DFT results

[r2SCAN] V4SiAs2 (space group I4/mcm): bulk modulus = 110 GPa
[r2SCAN] Zr2TaIr3 (space group Immm): average atomic basin volume of zirconium from Bader analysis = 13.1 Å3, average atomic basin volume of tantalum from Bader analysis = 12.2 Å3, average atomic basin volume of iridium from Bader analysis = 22.9 Å3
[r2SCAN] BaSrZn (space group P4/mmm): ΔEf = -0.14 eV/atom
[r2SCAN] CsRbOsF6 (space group P312): Js = 0.11 T
[r2SCAN] Hf4InC2Bi (space group P-6m2): ε″ (interband, 3 eV) = 10, ε″ (interband, 5 eV) = 11
[r2SCAN] 3c-Fe7Se8: valence band edge splitting ΔEv between spin channels = 0.00 eV, energy of the other spin channel's band edge above the conduction band minimum = 0.13 eV
[r²SCAN+rVV10] In4Se3S (space group Pmn21): electron effective mass along the a axis = 0.33 m_e, electron effective mass along b = 0.36 m_e, electron effective mass along the c axis = 1.1 m_e
[r2SCAN] Fe12GaSi3 (space group R-3m): Js = 1.75 T, electron spin polarisation at εF = -45 %